| Formula | Symmetry | Method | D<sub>calc</sub> [g cm⁻³] | E<sub>hull</sub> (compound itself excluded from the hull) [meV/atom] | Cohesive energy (E<sub>coh</sub>) [eV/atom] | Density of states at the Fermi level [per eV per atom] |
|---|---|---|---|---|---|---|
| monoclinic In<sub>3</sub>Pt<sub>4</sub>La<sub>2</sub> | C2/m, no. 12 | DFT-r2SCAN | 10.97 | 90 | 5.09 | 0.49 |